Simulation summary

We ran r2SCAN meta-GGA on the (110) surface of Ti3Co2NiSi3 (Amm2) (7.0 Å film) and found that its D(E) averaged from about 0.2 eV below to about 0.2 eV above EF is 0.784 states/eV per atom. When a (010) slab of cotunnite-type barium hydride (6.2 Å thick) is calculated with DFT (PBEsol), the slab thickness between the outermost nuclei is 4.716 Å and the shortest nearest-neighbor distance is 2.413 Å. When the (110) surface of chalcopyrite AgInSe2 (I-42d) (6.4 Å film) is calculated with r2SCAN meta-GGA, the E_vac − E_VBM is 5.90 eV. We ran DFT (PBE) on the (100) surface of Zr2Ti2NbN5 (C2/m) (13.6 Å film) and found that its ⟨dNN⟩ is 2.101 Å, its slab thickness between the outermost nuclei is 12.29 Å and its shortest nearest-neighbor distance is 1.988 Å. When a (100) slab of anatase hafnia (I4_1/amd) (6.0 Å thick) is calculated with HSE06@PBE, the E_vac − E_CBM is 1.76 eV. In the lab, HfO2 (phase not stated) shows an electron affinity of 2.7 eV. When a (001) slab of triclinic ruthenium tetraphosphide (18.6 Å thick) is calculated with r2SCAN meta-GGA, the E_vac − E_CBM is 4.62 eV. We ran r2SCAN meta-GGA on a thin (001)-oriented layer of WMo2 (thickness ≈ 13 Å, indexed as {110} in the underlying cubic cell) and found that its vacuum work function is 4.57 eV. When a two-dimensional (2D) nanosheet of ordered PtS0.5Se1.5 (P2/m) (2-layer stack) is calculated with PBE+D3(BJ) (remark: doubtful), the D(E) averaged from about 0.2 eV below to about 0.2 eV above EF is 0.146 states/eV per atom. When LuScSi2O7 (C2) is calculated with SevenNet-l3i5 (machine-learned potential), the VRH shear modulus G is 67.54 GPa, the E_VRH is 176.6 GPa, the maximum zone-centre vibrational frequency of the computational cell is 1065 cm⁻¹, the mixing energy relative to Sc2Si2O7 and Lu2Si2O7 in the C2/m structure is 0.757 meV per atom, the Hill-averaged Poisson ratio is 0.308 and the vL (polycrystal) is 7.122 km/s. When a (101) slab of Li2PdH4 (I4/mmm) (7.4 Å thick) is calculated with DFT-LDA, the γ_surf is 0.33 J m⁻². When La2Sb (I4/mmm) is calculated with DFT-LDA, the D(E) averaged from about 0.4 eV below to about 0.4 eV above EF is 1.129 states/eV per atom. We ran DFT (PBE) on a sheet of Hf3S3TeSe2 and found that its ⟨dNN⟩ is 2.622 Å, its vertical distance between the top and bottom atoms is 3.276 Å, its a is 6.484 Å, its mean nearest-neighbour (NN) distance of tellurium for a coordination number of 3 is 2.908 Å and its mean nearest-neighbour (NN) distance of selenium for a coordination number of 3 is 2.690 Å.